{"formula": "Hf2CN", "sg": "R-3m, No. 166", "xc": "GGA-PBEsol", "V/N [Å³ per atom]": 11.8}
{"formula": "AlBCS", "sg": "P3m1, No. 156", "xc": "rev-vdW-DF2", "V/N [Å³ per atom]": 12.1}
{"formula": "SrCaMg4", "sg": "P63mc, No. 186", "xc": "r2SCAN+rVV10", "V/N [Å³ per atom]": 29.5}
{"formula": "TiSiC2", "sg": "R3m", "xc": "PET-OMat-S (machine-learned potential)", "V/N [Å³ per atom]": 11.9}